An O vacancy (charge +2; 1.8 Å into the amorphous ZrO2 from the interface; nearest its centre are O at 2.0 Å, O at 2.2 Å and O at 2.3 Å) in a stack of amorphous ZrO2 film on amorphous Al2O3 was studied in PBEsol on HSE06 geometries (remark: atoms' shifts narrowly missed their lab check; one small model of the interface; includes a wider rearrangement of the stack), where its defect-induced initial-state O 1s core-level shift for one atom 3.2 Å from the defect center equals 0.15 eV, its defect-induced initial-state O 1s core-level shift for one atom 3.3 Å from the defect center equals 0.30 eV, its defect-induced initial-state Zr 3d binding-energy shift for one atom 3.4 Å from the defect center (lower-valued of 2 site types at that distance) equals 0.23 eV, its defect-induced Zr 3d core-level binding energy shift (initial-state approximation, single atom at 3.4 Å from the defect centre, higher-valued of 2 groups there) equals 0.42 eV and its defect-induced initial-state Al 2p core-level shift for one atom 3.6 Å from the defect center equals 0.62 eV.
An O vacancy with 2 N in place of 2 O beside it (charge +6; 1.3 Å into the amorphous InGaZn4O7 from the interface; nearest its centre are N at 1.5 Å, N at 1.9 Å and O at 1.9 Å) in a stack of amorphous HfO2 on amorphous InGaZn4O7 was studied in PBEsol on HSE06 geometries (remark: atoms' shifts narrowly missed their lab check; one small model of the interface; includes a wider rearrangement of the stack; an unsure alignment; atoms move off their sites; the defect has rebonded away from its first site), where its defect-induced initial-state O 1s core-level shift for one atom 4.7 Å from the defect center equals 0.26 eV.
Within PBEsol on HSE06 geometries, interstitial O (charge +2; spin moment 2 μB; 0.6 Å into the amorphous Al2O3 from the interface; nearest its centre are O at 0.0 Å, O at 1.2 Å and O at 2.2 Å) in a stack of orthorhombic Hf0.5Zr0.5O2(100) slab supported on non-crystalline Al2O3 (remark: atoms' shifts narrowly missed their lab check; one small model of the interface; the alloy is an ordered stand-in; a lower structure may be missing) is found to have a defect-induced initial-state O 1s core-level shift for one atom 1.2 Å from the defect center of 5.35 eV, a defect-induced initial-state O 1s core-level shift for one atom 2.2 Å from the defect center of 0.73 eV, a defect-induced initial-state Al 2p core-level shift for one atom 2.2 Å from the defect center of 0.44 eV, a defect-induced initial-state O 1s core-level shift for one atom 2.4 Å from the defect center of 0.53 eV, a defect-induced initial-state O 1s core-level shift for one atom 2.5 Å from the defect center of 0.24 eV and a defect-induced initial-state O 1s core-level shift for one atom 2.6 Å from the defect center of 0.34 eV.
Within PBEsol on HSE06 geometries, an O vacancy (charge +2; 5.1 Å into the amorphous SiO2 from the interface; nearest its centre are O at 2.2 Å, O at 2.4 Å and Si at 2.5 Å) in a stack of SiO2/Si3N4 interface (remark: atoms' shifts narrowly missed their lab check; one small model of the interface) is found to have a defect-induced initial-state O 1s binding-energy shift for one atom 3.1 Å from the defect center (lower-valued of 2 site types at that distance) of 1.15 eV, a defect-induced O 1s core-level binding energy shift (initial-state approximation, single atom at 3.1 Å from the defect centre, higher-valued of 2 groups there) of 1.69 eV, a defect-induced initial-state O 1s core-level shift for one atom 3.2 Å from the defect center of 0.98 eV, a defect-induced initial-state Si 2p core-level shift for one atom 3.4 Å from the defect center of 1.32 eV, a defect-induced initial-state Si 2p core-level shift for one atom 3.5 Å from the defect center of 1.40 eV and a defect-induced initial-state O 1s core-level shift for one atom 3.6 Å from the defect center of 0.90 eV.
Within PBEsol on HSE06 geometries, a Si dangling bond (backed by three Si) (charge -1; 0.2 Å into the Si from the Si/SiO2 interface at the channel's upper face; nearest its centre are Si at 0.0 Å, Si at 2.4 Å and Si at 2.4 Å) in a stack of Hf0.5Zr0.5O2/SiO2 on Si(001) (remark: atoms' shifts narrowly missed their lab check; one small model of the interface) is found to have a defect-induced initial-state O 1s core-level shift for one atom 4.4 Å from the defect center of -0.21 eV.
An O vacancy with added 2 F (charge -2; 0.2 Å into the amorphous SiO2 from the interface; nearest its centre are F at 1.1 Å, F at 1.7 Å and O at 2.1 Å) in a stack of monoclinic HfO2(001) on amorphous SiO2 was studied in PBEsol on HSE06 geometries (remark: atoms' shifts narrowly missed their lab check; one small model of the interface; atoms move off their sites), where its defect-induced initial-state O 1s binding-energy shift for one atom 3.1 Å from the defect center (lower-valued of 2 site types at that distance) equals -2.36 eV, its defect-induced O 1s core-level binding energy shift (initial-state approximation, single atom at 3.1 Å from the defect centre, higher-valued of 2 groups there) equals -0.62 eV, its defect-induced initial-state O 1s binding-energy shift for one atom 3.4 Å from the defect center (lower-valued of 2 site types at that distance) equals -0.71 eV, its defect-induced O 1s core-level binding energy shift (initial-state approximation, single atom at 3.4 Å from the defect centre, higher-valued of 2 groups there) equals -0.58 eV, its defect-induced initial-state O 1s binding-energy shift for one atom 3.5 Å from the defect center (lower-valued of 2 site types at that distance) equals -1.37 eV and its defect-induced O 1s core-level binding energy shift (initial-state approximation, single atom at 3.5 Å from the defect centre, higher-valued of 2 groups there) equals -0.65 eV.
An O vacancy (charge +2; at the interface; nearest its centre are O at 1.5 Å, Ga at 1.9 Å and Al at 1.9 Å) in a stack of Al2O3 on the cation-terminated In0.5Ga0.5As(001) surface was studied in PBEsol on HSE06 geometries (remark: atoms' shifts narrowly missed their lab check; one small model of the interface; the alloy is an ordered stand-in), where its defect-induced initial-state O 1s core-level shift for one atom 3.2 Å from the defect center equals 0.82 eV, its defect-induced initial-state As 3d core-level shift for one atom 3.3 Å from the defect center equals 0.36 eV, its defect-induced initial-state O 1s core-level shift for one atom 3.3 Å from the defect center equals 1.55 eV, its defect-induced initial-state O 1s core-level shift for one atom 3.4 Å from the defect center equals 0.18 eV, its defect-induced initial-state Al 2p binding-energy shift for one atom 3.6 Å from the defect center (lower-valued of 2 site types at that distance) equals 0.53 eV and its defect-induced Al 2p core-level binding energy shift (initial-state approximation, single atom at 3.6 Å from the defect centre, higher-valued of 2 groups there) equals 1.20 eV.
Within PBEsol on HSE06 geometries, a Ge dangling bond (backed by three Ge) with added F (charge 0; at the interface; nearest its centre are F at 0.9 Å, Ge at 0.9 Å and Ge at 2.7 Å) in a stack of HfO2 on Ge(001) (remark: atoms' shifts narrowly missed their lab check; one small model of the interface) is found to have a defect-induced initial-state O 1s core-level shift for one atom 4.0 Å from the defect center of 0.10 eV, a defect-induced initial-state O 1s core-level shift for one atom 4.1 Å from the defect center of -0.05 eV, a defect-induced initial-state Ge 2p core-level shift for one atom 4.3 Å from the defect center of 0.06 eV, a defect-induced initial-state Hf 4f core-level shift for one atom 4.3 Å from the defect center of -0.01 eV and an initial-state ΔBE(Ge 2p) due to the defect (avg. of 2 atoms, 4.5 Å from defect center) of 0.07 eV.
An O vacancy (3.9 Å into the amorphous ZrO2 from the electrode's outer plane; nearest its centre are O at 0.6 Å, Zr at 1.9 Å and Zr at 2.1 Å) in a stack of amorphous ZrO2 between TiN(001) electrodes with 5.2 more O per nm² was studied in PBEsol on r2SCAN geometries (remark: atoms' shifts narrowly missed their lab check; one small model of the interface; includes a wider rearrangement of the stack; atoms move off their sites; the defect has rebonded away from its first site), where its defect-induced initial-state O 1s core-level shift for one atom 0.6 Å from the defect center equals 0.29 eV, its defect-induced initial-state Zr 3d core-level shift for one atom 1.9 Å from the defect center equals 0.42 eV, its defect-induced initial-state Zr 3d core-level shift for one atom 2.1 Å from the defect center equals 0.10 eV, its defect-induced initial-state Zr 3d core-level shift for one atom 2.5 Å from the defect center equals 0.18 eV, its defect-induced initial-state O 1s core-level shift for one atom 2.5 Å from the defect center equals 0.19 eV and its defect-induced initial-state O 1s core-level shift for one atom 2.6 Å from the defect center equals 0.11 eV.
Within PBEsol on r2SCAN geometries, Ti on Si's site (2.5 Å into the amorphous SiO2 from the electrode's outer plane; nearest its centre are Ti at 0.0 Å, O at 1.9 Å and O at 1.9 Å) in a stack of amorphous SiO2 between Mo(110) electrodes with 1.8 more O per nm² (remark: atoms' shifts narrowly missed their lab check; one small model of the interface; the stack has a lower, rebuilt form; includes a wider rearrangement of the stack) is found to have a defect-induced initial-state O 1s binding-energy shift for one atom 1.9 Å from the defect center (lower-valued of 2 site types at that distance) of -0.66 eV, a defect-induced O 1s core-level binding energy shift (initial-state approximation, single atom at 1.9 Å from the defect centre, higher-valued of 2 groups there) of -0.12 eV, a defect-induced initial-state O 1s core-level shift for one atom 2.0 Å from the defect center of 0.25 eV, a defect-induced initial-state Si 2p core-level shift for one atom 2.6 Å from the defect center of -0.82 eV, a defect-induced initial-state Mo 3d core-level shift for one atom 2.6 Å from the defect center of -0.34 eV and a defect-induced initial-state Si 2p core-level shift for one atom 2.7 Å from the defect center of -0.19 eV.